First-principles data

* B2 FeRh in Pm-3m: HSE06 calculated band gap 0.00 eV
* Hf₂Mn in I4/mmm, No. 139: PBEsol calculated band gap 0.00 eV
* NaN3 in R-3m: HSEsol calculated band gap 5.26 eV
* Hg₄Zn₂S₃Te₃ in P3m1, No. 156, external pressure of 4.5 GPa: B3LYP calculated band gap 0.60 eV
* Cs₂NaLi₂Br₅ in P1, No. 1, uniaxial strain ε = +1.5% along [100]: GW (G0W0 from r2SCAN) (remark: doubtful: the cell's symmetry or starting geometry may have kept it from a lower structure) calculated band gap 6.74 eV
* MgPt4PdSb in P4/mmm, +1.5% biaxial strain in the (001) plane, other dimensions held: HSE06 calculated band gap 0.00 eV
* TlSbTe₂ in R3̄m, No. 166: SCAN0 calculated band gap 0.93 eV
* V6CrRu in Cmmm, at 5 GPa: MS2 calculated band gap 0.00 eV
* LaAu2Li2 in I4/mmm, +1.6% biaxial strain in the (001) plane: HSE06 calculated band gap 0.00 eV
* MgCu2SiSe4 in Pmn21, +4.5% biaxial strain in the (010) plane: BLYP calculated band gap 0.61 eV
* Rh₂Pt₄In₇Sn in Pm, No. 6: HSE06 calculated band gap 0.00 eV
* C₄₂H₂₄N₁₆O₂ in P1̄, No. 2: TPSSh calculated band gap 0.16 eV
* Fe7Ni in Pmmm, -2.25% biaxial strain in the (001) plane: optPBE-vdW calculated band gap 0.00 eV
* NbCo₂Fe in P4/mmm, No. 123: HSE06 (remark: not the ground state) calculated band gap 0.00 eV
* MnCo₇ in Fm3̄m, No. 225, ε_biax = -0.5% in the (110) plane: PBEsol+DMFT calculated band gap 0.00 eV
* C2H4O2SSe in Pc, at 1.5 GPa: HSE06+D3(BJ) calculated band gap 4.19 eV
* MoNi5Al4 in P4/mmm, +1% biaxial strain in the (001) plane: HSE06 calculated band gap 0.00 eV
* MnFe₄Pt₃ in Pm, No. 6, ε_biax = +2% in the (001) plane: HSE06 calculated band gap 0.00 eV
* Sr₂CoH₅ in I4mm, No. 107: PBEsol+DMFT calculated band gap 0.00 eV
* C₅₂H₃₂N₆ in P1̄, No. 2: r2SCAN+D3(BJ) (remark: doubtful: the cell isn't fully relaxed) calculated band gap 1.53 eV
* HfPtS₄ in P2/m, No. 10: HSEsol calculated band gap 1.40 eV
* C₈H₈OS₂ in P1̄, No. 2: HSE06+D3 calculated band gap 2.85 eV
* CaCrF₆ in R3̄m, No. 166, same cell size and shape as SrCrF₆: HSE06 (remark: doubtful: the run may have ended in a false, metastable or unconverged electronic or spin state) calculated band gap 0.00 eV
* Ba2IrPtSe6 in Fm-3m, at 2 GPa: MS0 calculated band gap 0.00 eV